DFT results

transition-state theory on r²SCAN+rVV10 run on a-SiO2 with an OH site density of 4.1 sites/nm², reaction OH* + triazole → C2H2N3* + H2O (triazole = 1,2,4-triazole), 1.45 nm² cell, gas at 10 Pa (remark: this method missed its lab check on sticking probabilities; one patch of a glass that a learned potential made; the slab has a lower form) finished: Arrhenius activation energy Ea with the adsorbed state as initial state, T = 250 °C = 1.39 eV, log10 of the pre-exponential factor for the reaction from the adsorbed state in s⁻¹ at 250 °C = 11.4, log10 k_fwd (k_fwd in s⁻¹, adsorbed reactant) at 250 °C = -2.0, log10(k_−1/s⁻¹) for the reverse step at 250 °C = 7.0, log10 of the reactive sticking coefficient at 250 °C = -8.2